Calculated properties

Q: What does r²SCAN+rVV10 give for a Cl atom (in Cl3W; bonded to W, and to Ir of the surface; one of 2 alike) of the adsorbed product of the step WCl4* → WCl3* + Cl* (earlier: WCl5 dissociates at its bond to Cl) on clean Ir(111) (at a coverage of 0.98/nm²) (remark: the product may have lower forms)?
A: The Cl–W bond length is 2.38 Å, the d(Cl–Ir_surf) is 2.40 Å and the Δz above the uppermost heavy atom of the adsorbate-free surface is 2.5 Å.

Q: What does r²SCAN+rVV10 give for a Cl atom (bonded to W, and to 2 Ru of the surface) of intact adsorbed WOCl4 on Ru(0001) surface with a 1/4 ML p(2×2) oxygen adlayer in hcp hollow sites (at a coverage of 0.99/nm²) (remark: at best metastable, as a reacted form is lower)?
A: The Cl–W bond length is 2.59 Å, the closest Cl–Ru contact distance to the surface is 2.45 Å, the Cl-Ru bond length to surface (max) is 2.47 Å and the Δz above the uppermost heavy atom of the adsorbate-free surface is 1.0 Å.

Q: What does r²SCAN+rVV10 give for a Cl atom (in Cl2W; bonded to W) of reacted WCl6 (split into Cl2W (on Mo) and 4 × Cl (on Mo)) on clean Mo(110) (at a coverage of 0.89/nm²) (remark: other products may be lower)?
A: The Cl–W bond length is 2.28 Å and the Δz above the uppermost heavy atom of the adsorbate-free surface is 3.8 Å.

Q: What does r²SCAN+rVV10 give for a Cl atom (in Cl3W; bonded to W; one of 3 alike) of the adsorbed product of the step WCl4* → WCl3* + Cl* (earlier: WCl5 dissociates at its bond to Cl) on clean Cu(111) (at a coverage of 1.14/nm²) (remark: the product may have lower forms)?
A: The Cl–W bond length is 2.26 Å and the Δz above the uppermost heavy atom of the adsorbate-free surface is 2.9 Å.